An O atom (bonded to 2 In and 1 Ga at 1.79 to 2.30 Å) in amorphous indium gallium oxide with an atomic In:Ga ratio of 1:2 (melt-quench model no. 5, without defects) was studied in HSE06 on r²SCAN geometries (remark: such values missed their lab check; a learned potential made the glass), where its ¹⁷O quadrupole coupling C_Q (eQV_zz/h) equals 6.00 MHz.

Within ωB97M-V/SMD//B3LYP-D4, the fifth transition state in the aqueous cleavage of the Si-N bond of Si(NH2)2-NH in the ring Si(NH2)2NH(SiH2NH) (a cluster model of silicon nitride) by water (helped by H3PO4) (3 further explicit waters, etchant at 1 mol/L, associative path; at this point: H transfer) is found to have a Wiberg bond order (WBO) of the silicon–nitrogen bond to the leaving group of 0.40, a partial charge on the central Si from IAO population analysis of 1.75 e and an IAO charge on the leaving N of -0.97 e.

The band of the Hf-N stretch of NH bonded to Hf and Si (one mode per cell) at the reacting site after the step N-H* + HfCl4 → N-HfCl3* + HCl on Si(100)-(2×1):H,NH₂ (one of each per dimer, NH₂ at the same end of every dimer in a row) (lateral cell size 1.2 nm²) was studied in r²SCAN+rVV10 (remark: the product may have lower forms), where its harmonic wavenumber equals 588 cm^-1 and its harmonic frequency with H replaced by D equals 542 cm^-1.

Si–N bond cleavage in the silicon nitride cluster model Si(NH₂)(OH)₂-N(SiH₃)₂ by HF with HCl in aqueous solution (3 extra explicit H2O, [preassociated etchant] = 1 M, associative mechanism) was studied in B3LYP-D4/C-PCM (remark: this method missed its lab check; probably overstates the barrier, as another protonated group would leave first; ωB97M-V's Si-N barriers are far below those from measured etch rates), where its ΔG(lower → upper point) at T = 25 °C using the barrier-determining pair from ωB97M-V equals 20.7 kJ mol⁻¹.

Within r²SCAN+rVV10, a C atom (in C2H6In; bonded to 3 H and In; one of 2 alike) of the adsorbed product of the step InMe3 → InMe2* + Me* on bare W(110) (coverage 0.88 per nm²) (remark: the product may have lower forms) is found to have a d(C–H) of 1.09 Å, a d(C–In) of 2.19 Å and a z coordinate relative to the highest non-hydrogen atom of the slab without adsorbate of 3.7 Å.

The Sr_{La}-Hᵢ associate in hexagonal La₂O₃ (charge-state-specific ground-state geometry) was studied in HSE06 (remark: the pair may not be bound; not checked against measurements), where its charge-state -2 relaxation volume, Fermi level pinned to the valence band edge equals 7.6 Å^3, its relaxation volume at charge -2, Fermi level at the bottom of the conduction band equals 6.0 Å^3, its biaxial strain coefficient of the formation energy ((001) plane, tensile strain positive) in charge state -2, Fermi energy at the valence-band maximum equals -156 meV/%, its dE_f/dε for uniaxial stress ∥ [100] (ε > 0 in tension, q = -2, E_F = E_VBM, min. over orientations) equals -30 meV/% and its maximum strain derivative of the defect formation energy over orientations, uniaxial tension along [100], charge state -2, Fermi level at the VBM equals -19 meV/%.

Within DD-r²SCAN + one-dimensional multiphonon theory with HSE06 coupling, Si on C's site next to a vacancy of C in 4H-SiC (P63mc) (on the quasi-cubic site of C and the quasi-cubic site of C, net spin 0 μB at charge +2 and 1 μB at charge +1) (remark: such values missed their lab check badly, and real capture can be far faster) is found to have a direct MPE hole capture cross section at 300 K (initial charge +1) of 8.6e-20 cm².

Within LAK on r²SCAN geometries, an H atom (neighbours Zn at 1.82 Å (which has 4 O), In at 1.96 Å (5 O); nearest O at 2.61 and 2.70 Å) at interstitial H (charge -1; as H on metal; nearest metals Zn at 1.8 Å, In at 2.0 Å, Zn at 2.8 Å, Zn at 3.0 Å and In at 3.0 Å) in amorphous indium zinc oxide with an atomic In:Zn ratio of 1:2 (remark: such values missed their lab check, which had only other elements; a learned potential made the glass; usually not the lowest form at this charge) is found to have a nuclear quadrupole coupling constant C_Q of ²H of 0.047 MHz and a quadrupolar asymmetry parameter η_Q of 0.15.